a-HfO2 with a surface OH coverage of 6.7 per nm², reaction GaCl3 → GaCl2* + Cl* at a full inhibitor layer of aniline (bound by aniline + OH* → C6H6N* + H2O; 4.2 per nm²), less one molecule per cell,, 1.19 nm² surface unit cell, gas-phase pressure of 10 Pa | transition-state theory on ωB97M-V//r²SCAN+rVV10 (remark: not checked against measurements; one patch of a glass that a learned potential made; with estimated vibrations) | log10 of the rate constant from the adsorbed state in s⁻¹ at 250 °C 9.4
bare Cu(111), reaction CoCp(CO)2 → C7H4CoO2* + H* (by C-H scission; CoCp(CO)2 = dicarbonyl(cyclopentadienyl)cobalt), 0.88 nm² cell | r²SCAN+rVV10 (remark: this method missed its lab check on barriers) | apparent barrier (transition state vs. separated reactants) -0.09 eV